Simulation summary

Within DFT (r2SCAN), barium iron hydride (BaFeH$_{8}$) (I$\bar{4}$m2) is found to have a density ρ of 3.60 g/cm^3, an energy relative to competing phases of 10 meV atom⁻¹ and a cohesion energy of 2.77 eV atom⁻¹. Within DFT-PBE, Se (R-3m) is found to have a density ρ of 5.07 g/cm^3, an energy relative to competing phases of 211 meV atom⁻¹, a cohesion energy of 2.42 eV atom⁻¹ and a D(E$_{F}$) of 0.35 per eV per atom. In the lab, Se (P3121) shows a cohesive energy of 56.7 kcal/mol. In the lab, Se (α, blue, hexagonal, P3121) shows a density of 4.79 g/cm³ (293 K). Within r2SCAN+U+rVV10, iron fluoride (Fe$_{2}$F$_{5}$) (C2/c) is found to have a density ρ of 3.94 g/cm^3 and an energy relative to competing phases of 37 meV atom⁻¹. Ba1 H1 O6 V2 (P1) was studied in r2SCAN+U, where its density ρ equals 3.89 g/cm^3 and its energy relative to competing phases equals 56 meV atom⁻¹. Within DFT (r2SCAN), Co1 La3 Sb4 Te2 (P4/nmm) is found to have a density ρ of 7.01 g/cm^3, an energy relative to competing phases of 38 meV atom⁻¹, a cohesion energy of 4.30 eV atom⁻¹ and a D(E$_{F}$) of 0.25 per eV per atom. Within DFT (r2SCAN), nickel titanium germanide (Ni$_{2}$TiGe) (Fm$\bar{3}$m) is found to have a density ρ of 7.98 g/cm^3, an energy relative to competing phases of 91 meV atom⁻¹, a cohesion energy of 4.97 eV atom⁻¹ and a D(E$_{F}$) of 0.53 per eV per atom. Bi1 I3 Li4 Se2 (P$\bar{3}$m1) was studied in r2SCAN+D4, where its density ρ equals 4.87 g/cm^3 and its D(E$_{F}$) equals 0.063 per eV per atom. Within r2SCAN+U, F1 O1 Ti1 (Pca2$_{1}$) is found to have a density ρ of 4.38 g/cm^3 and an energy relative to competing phases of 33 meV atom⁻¹. Experiment gives F1 O1 Ti1 (rutile, P42/mnm) a density of 4.22 g/cm³ (X-ray density, X-ray cell).